## KAcS2 [P63/mmc]
HSE06 results
magnetic moment: 0.00 μB per atom

## Zr5Ir8Pt2Cu5 [P4/m]
r2SCAN results
magnetic moment: 0.00 μB per atom

## Na14Mn2O9 [P-3]
r2SCAN results
magnetic moment: 0.40 μB per atom

## Zr3Ti2Zn3 [P63/mcm]
r2SCAN results
magnetic moment: 0.00 μB per atom

## kotulskite (PdTe) [P63/mmc]
r2SCAN results
magnetic moment: 0.00 μB per atom

## CaH2 [Fm-3m]
PBE results
magnetic moment: 0.00 μB per atom

## Ba4CaTl2Sb [I4/mcm]
r²SCAN+rVV10 results
magnetic moment: 0.12 μB per atom

## Ca2Ag11Al6 [R-3m]
r2SCAN results
magnetic moment: 0.00 μB per atom

## ZnAlF5 [Immm]
r2SCAN results
magnetic moment: 0.00 μB per atom

## Li3Mg5SnBi3 [R3m]
HSE06 results
magnetic moment: 0.00 μB per atom

## Mg3Zn3N4 [R32]
HSE06 results
magnetic moment: 0.00 μB per atom

## Ni7Ti2O11 [P-1]
r²SCAN+U results
magnetic moment: 0.00 μB per atom